DFT results

PBEsol run on Ba2NbRuO6 [Fm-3m, #225] finished: near-Fermi-level density of states (DOS, window half-width ≈ 0.2 eV) = 0.396 states/eV per atom, spin polarization near E_F = -56.16 %, largest atomic spin magnetic moment = 0.599 μB
PET-MAD-S 1.6 (machine-learned potential) run on ScZn2Te3F [P-6m2, #187] finished: mean atomic volume = 21.4 Å³ per atom
PBE run on ScGa2AlO6 [R-3, #148], R-3 ordering, 0% unlike pairs finished: relative energy vs. R3 ordering = 2.956 meV/atom
HSE06 run on InGa2P3 [I-4m2, #119] finished: calculated energy gap = 2.16 eV
r²SCAN run on WC-type MoP, ε_biax = +2% in the (10-10) plane, all other strains zero finished: near-Fermi-level density of states (DOS, window half-width ≈ 0.2 eV) = 0.388 states/eV per atom, average Fermi velocity = 6.172 10⁵ m/s, E_strained − E_unstrained = 19.65 meV/atom, mean in-plane stress σ_∥ (positive = tensile) = 10.68 GPa
PET-MAD-S 1.6 (machine-learned potential) run on Y3TlP4 [Pm-3m, #221] finished: lowest optical phonon frequency at Γ (imaginary shown as negative) = 24.21 1/cm
MACE-MPA-0 (machine-learned potential) run on InAl4AsSb4 [R3m] finished: lowest optical phonon frequency at Γ (imaginary shown as negative) = 30.34 1/cm
r²SCAN+SOC run on TaZn2 [Fd-3m] finished: electronic DOS g(E_F) = 0.385 states/eV per atom